Computed values

| formula | functional | remark | vacancy migration barrier along [310] (Au vacancy) [eV] | vacancy migration barrier along [-130] (Au vacancy) [eV] |
|---|---|---|---|---|
| Au self-diffusion along the Σ5 (001) twist grain boundary in fcc Au | r2SCAN | this method missed its lab check | 0.05 | 0.03 |